Simulation summary

ordered InP0.8As0.2 (R3m) by PET-MAD-S 1.6 (machine-learned potential) → energy of formation -0.37 eV per atom
MnP-type NiSi (Pnma) by PBEsol (remark: doubtful: it includes the strain energy of another functional's geometry) → energy of formation -0.58 eV per atom [lab value: formation enthalpy -20.5 kcal/mol (298 K)]